DFT results

With DFT (PBEsol), we obtain for CuInSeSiTe3 [P1] a m_h* (harmonic average over directions) of 0.202 m0.

Calculations on H2PtSr [R-3m] with DFT (PBEsol) yield a m_h* (harmonic average over directions) of 0.459 m0, a Voigt–Reuss–Hill shear modulus of 15.13 GPa, a polycrystalline Young's modulus (Hill) of 40.78 GPa, an elastic constant C11 of 74.54 GPa and an elastic constant C12 of 34.36 GPa.

With DFT (r2SCAN), we obtain for In2Ga2AlP5 [R3m] a m_h* (harmonic average over directions) of 0.256 m0.

Calculations on AgBa2IO2 [R-3m] with optPBE-vdW (remark: doubtful) yield a m_h* (harmonic average over directions) of 2.860 m0.

With mBJ, we obtain for Pb3MgS3Se [R3m] a m_h* (harmonic average over directions) of 0.250 m0.

With AK13, we obtain for BiSbTe3 [P2/m] a m_h* (harmonic average over directions) of 0.149 m0. In experiments on BiSbTe3 (R-3m), the hole mass is 0.14 m_e (single crystal, cyclotron mass, p-type metallic sample, Shubnikov-de Haas oscillations).

Calculations on Ba5S6Sn [C2/m] with DFT (PBEsol) (remark: doubtful) yield a m_h* (harmonic average over directions) of 1.695 m0.

With TASK, we obtain for Cd3ZnSTe3 [P3m1] a m_h* (harmonic average over directions) of 0.343 m0.

Calculations on NaNbO4Rb2 [I-42m] with TM (remark: doubtful) yield a m_h* (harmonic average over directions) of 2.959 m0.

Calculations on ordered Rb0.4Li0.6I [C2/m] with DFT-LDA yield a m_h* (harmonic average over directions) of 0.860 m0.

Calculations on Cd6HgTe7 [R3m] with DFT (r2SCAN) yield a m_h* (harmonic average over directions) of 0.188 m0.

With DFT-LDA, we obtain for S2SeY2 [C2/m] a m_h* (harmonic average over directions) of 0.504 m0.

Calculations on GaPTe2Se2 [P1] with DFT (PBEsol) yield a m_h* (harmonic average over directions) of 0.254 m0, a Voigt–Reuss–Hill shear modulus of 12.51 GPa, a polycrystalline Young's modulus (Hill) of 31.36 GPa, a Poisson's ratio ν_H in the Hill approximation of 0.254 and a longitudinal acoustic velocity (polycrystalline average) of 2.740 km/s.

Calculations on ordered K2PbSTe0.5Se0.5 [Pm] with DFT (r2SCAN) yield a m_h* (harmonic average over directions) of 0.794 m0, a largest normal-mode wavenumber at the simulation cell's Brillouin-zone center of 289.4 cm^-1 and an enthalpy of mixing ΔH_mix from the P21/m end members K2PbSSe and K2PbSTe of 2.169 meV per atom.

With DFT (PBEsol), we obtain for AuIrO2 [P63/mmc] (remark: doubtful: two programs disagree under PBEsol) a m_h* (harmonic average over directions) of 3.278 m0.

With DFT (PBEsol), we obtain for CaPtWO6 [P312] a m_h* (harmonic average over directions) of 2.139 m0, a Voigt–Reuss–Hill shear modulus of 43.28 GPa, a polycrystalline Young's modulus (Hill) of 114.3 GPa, an elastic constant C11 of 206.7 GPa and an elastic constant C12 of 108.4 GPa.

With DFT (PBEsol), we obtain for CaO6Sc2Zr [R-3] (remark: doubtful) a m_h* (harmonic average over directions) of 1.168 m0.

Calculations on Al4Se3SCl4 [P3m1] with rSCAN (remark: doubtful) yield a m_h* (harmonic average over directions) of 0.815 m0.

Calculations on CsSiH2 [C2] with r²SCAN+D4 (remark: doubtful) yield a m_h* (harmonic average over directions) of 4.081 m0.

Calculations on AuInTe2 [I-42m] with DFT (r2SCAN) yield a m_h* (harmonic average over directions) of 0.436 m0.

Calculations on Al3As2Sb [P31m] with DFT (r2SCAN) yield a m_h* (harmonic average over directions) of 0.288 m0.

Calculations on CsNaO2Zn [C2/c] with r²SCAN+D3(BJ) yield a m_h* (harmonic average over directions) of 1.821 m0.

Calculations on AsCsP2Zn4 [P4/mmm] with DFT (r2SCAN) yield a m_h* (harmonic average over directions) of 0.332 m0.

Calculations on AgGeNO [Pmc21] with mBEEF yield a m_h* (harmonic average over directions) of 0.861 m0.